Al2In4NAs5 in No. 156 / DFT-r2SCAN / C44 26.12 GPa / VRH Poisson's ratio 0.300 / longitudinal wave velocity of the polycrystalline aggregate 4.625 km s⁻¹ / polycrystalline transverse sound velocity 2.472 km s⁻¹ / Debye temperature from elastic wave velocities 284.1 K
Ca6CTeCl6 in No. 123 / PET-OMat-S (machine-learned potential) / C44 15.26 GPa / VRH Poisson's ratio 0.229 / longitudinal wave velocity of the polycrystalline aggregate 4.887 km s⁻¹ / polycrystalline transverse sound velocity 2.898 km s⁻¹ / Debye temperature from elastic wave velocities 318.0 K
Ir-Ni compound Ir3Ni in No. 166 / MACE-MPA-0 (machine-learned potential) / C44 144.4 GPa / VRH Poisson's ratio 0.287 / longitudinal wave velocity of the polycrystalline aggregate 5.441 km s⁻¹ / polycrystalline transverse sound velocity 2.971 km s⁻¹ / Debye temperature from elastic wave velocities 412.1 K
thallium copper selenide (TlCuSe) in No. 194 / DFT-r2SCAN / C44 16.82 GPa / VRH Poisson's ratio 0.309 / longitudinal wave velocity of the polycrystalline aggregate 3.070 km s⁻¹ / polycrystalline transverse sound velocity 1.613 km s⁻¹ / Debye temperature from elastic wave velocities 186.5 K
Fe-Al-Sn compound FeAlSn in No. 107, lattice parameters set to FeAlGe values / SevenNet-0 (machine-learned potential) / C44 58.21 GPa / VRH Poisson's ratio 0.418 / longitudinal wave velocity of the polycrystalline aggregate 6.748 km s⁻¹ / polycrystalline transverse sound velocity 2.528 km s⁻¹ / Debye temperature from elastic wave velocities 363.0 K
Pd-Pt-Al compound PdPt2Al in No. 123 / SevenNet-0 (machine-learned potential) / C44 59.47 GPa / VRH Poisson's ratio 0.383 / longitudinal wave velocity of the polycrystalline aggregate 4.183 km s⁻¹ / polycrystalline transverse sound velocity 1.823 km s⁻¹ / Debye temperature from elastic wave velocities 248.1 K
bismuth antimonate in No. 141, lattice parameters set to BiVO4 values / PET-MAD-S 1.6 (machine-learned potential) / C44 26.79 GPa / VRH Poisson's ratio 0.425 / longitudinal wave velocity of the polycrystalline aggregate 5.529 km s⁻¹ / polycrystalline transverse sound velocity 1.992 km s⁻¹ / Debye temperature from elastic wave velocities 277.8 K
ZnAg2Ba2O2Te2 in No. 139 / SevenNet-0+D3(BJ) (machine-learned potential) / C44 24.85 GPa / VRH Poisson's ratio 0.327 / longitudinal wave velocity of the polycrystalline aggregate 3.496 km s⁻¹ / polycrystalline transverse sound velocity 1.771 km s⁻¹ / Debye temperature from elastic wave velocities 210.9 K
SrGeCl6 in No. 166 / SOGGA (remark: doubtful: it relaxed to a cell whose proportions differ from the given one's by over 8%) / C44 6.62 GPa
Ca2HFBr2 in No. 115 / PET-MAD-S 1.6 (machine-learned potential) (remark: doubtful: it relaxed to a cell whose proportions differ from the given one's by over 8%) / C44 19.88 GPa / VRH Poisson's ratio 0.219 / longitudinal wave velocity of the polycrystalline aggregate 3.984 km s⁻¹ / polycrystalline transverse sound velocity 2.390 km s⁻¹ / Debye temperature from elastic wave velocities 289.4 K
MgCa2AsN in No. 123 / SOGGA / C44 64.59 GPa / VRH Poisson's ratio 0.175 / longitudinal wave velocity of the polycrystalline aggregate 6.706 km s⁻¹ / polycrystalline transverse sound velocity 4.209 km s⁻¹ / Debye temperature from elastic wave velocities 519.1 K
Li2MgHgN2 in R3m / PET-OMat-S (machine-learned potential) / C44 70.30 GPa / VRH Poisson's ratio 0.257 / longitudinal wave velocity of the polycrystalline aggregate 4.921 km s⁻¹ / polycrystalline transverse sound velocity 2.813 km s⁻¹ / Debye temperature from elastic wave velocities 405.6 K